DFT results

Crystal  Symmetry  Case  Functional  Remark  Result
the aqueous equilibrium [PtCl2(H2O)2] + Cl⁻ ⇌ [PtCl3(H2O)]⁻ + H2O  -  -  r2SCAN-D4/SMD//B3LYP-D4 with no outer waters  the same calculation in ωB97M-V/SMD missed its lab check; the method's mean absolute error on like measurements is 8.8 log units  log₁₀ K_bind (25 °C) 11.8
dissociative (e,2e) ionization of gas-phase Bi(SiH3)2 to SiH3⁺ and neutral Bi(SiH3)  -  -  B2GP-PLYP-D3(BJ)//ωB97X-D3(BJ)  not checked against measurements  thermodynamic energy threshold E_thr at 0 K 10.02 eV
single Ru-for-Mo substitution 4.1 Å under the terminating Si plane of Mo3Si(110)  -  -  r2SCAN+rVV10 on rescaled rev-vdW-DF2 geometries  the same calculation in rev-vdW-DF2 missed its lab check on pure metals  substitution energy of Ru for Mo relative to bulk Ru and bulk Mo 0.47 eV
a-GaZnO (Ga:Zn = 1:2)  -  O atom (bonded to 3 Zn; 2.51 Å from the defect) at an O vacancy (charge +2; the missing O was bonded to 1 Ga and 3 Zn; nearest metals Ga at 2.1 Å, Zn at 2.2 Å, Zn at 2.4 Å, Zn at 3.1 Å and Zn at 3.1 Å)  r²SCAN  not checked against measurements; a learned potential made the glass; without the cell's charged background, about 0.2 eV higher per unit of positive charge; with the core hole its sign may differ  O 1s BE shift (initial state only) vs. mean O BE of the defect-free film 0.04 eV; O 1s binding energy shift without final-state effects, relative to the same atom in the absence of the defect 0.57 eV
rutile TiO2 with 1 Ti replaced by Ca and 2 O by F in a supercell of 8 formula units  -  most stable arrangement identified, P1 cell fully relaxed at 0 GPa  r2SCAN+rVV10  not checked against measurements  calculated band gap Eg 2.6 eV
B/P co-doped amorphous silica (3 B and 2 P per 14 Si, Si28B6P4O75 supercell)  -  reaction B-O + H2 → B-H + H-O of one molecule with one B-O bond, arithmetic mean across 3 typical bonds  rev-vdW-DF2 on r2SCAN+rVV10 geometries  barely checked against measurements; the glass is a bond-switching model; probably about 0.2 eV too low, to judge by coupled cluster on molecules; at some sites the attacked bond doesn't fully break  energy of the activated complex relative to the free gas and the bare glass 2.08 eV; reaction barrier measured from the molecule's most stable state beside the bond 2.16 eV
Si(100)-(2×1) with two Cl atoms per dimer, one at each end  -  surface Cl atom (bonded to C of the adsorbate; 0.7 Å below the adsorbate-free surface's top heavy atom) beside reacted 3-hexyne (turned into C6H10Cl (with Cl from the slab, on Si)), at a coverage of 0.85/nm²  r2SCAN+rVV10  other products may be lower  length of the Cl-C bond to the adsorbed species 1.76 Å
ferroelectric LiNbO3  R3c  fluorine on the oxygen site (F_O)  HSE06  -  F–Li nearest-neighbour bond length for charge +1 2.08 Å; displacement of F from the lattice site in charge state +1 0.07 Å; F–Li nearest-neighbour bond length for charge 0 2.00 Å; displacement of F from the lattice site in charge state 0 0.15 Å